First-principles data

We ran r2SCAN on r2SCAN+rVV10 geometries on an F atom (bonded to Ti) of intact adsorbed TiF4 on bare Mo(110) (coverage 0.89 per nm²) and found that its Bader charge of F (ground state) is -0.64 e, its Bader charge of F (with the core hole, counting its charge) is 0.02 e and its adsorbate's gain of Bader electrons with the core hole (which overstates the charge transfer) is 0.69.
We ran r2SCAN on r2SCAN+rVV10 geometries on an F atom (bonded to Xe) of intact adsorbed XeF2 on amorphous HfO₂ with 6.7 F atoms/nm² (θ = 0.84 nm⁻²) (remark: one small patch, and a learned potential made the glass; the surface is metastable, as it has a lower form; at best metastable, as a reacted form is lower) and found that its Bader charge of F (ground state) is -0.55 e.